[hybrid DFT (HSE06)] alpha-Al2O3, Zn_Al–Hf_Al, charge +1, spin 1/2, about C1 symmetry, nucleus: Al with 6 O at 1.83 to 1.99 Å, 1.95 Å from the atom with the most spin (remark: HSE06, which gave the structure, may spread the hole too far; the isotropic part lacks core polarization): a_iso(²⁷Al) = -13.5 MHz, axial part b of the aluminum-27 hyperfine interaction (A∥ = A_iso + 2b) = 0.72 MHz
[hybrid DFT (HSE06)] wurtzite AlN in P63mc, B on Al's site next to O on N's site, charge 0, spin 1/2, about Cs symmetry, nucleus: Al with 4 N at 1.89 to 1.92 Å, 3.11 Å from the atom with the most spin, mean of 2 alike (remark: the isotropic part lacks core polarization): a_iso(²⁷Al) = 22.5 MHz, axial part b of the aluminum-27 hyperfine interaction (A∥ = A_iso + 2b) = 1.52 MHz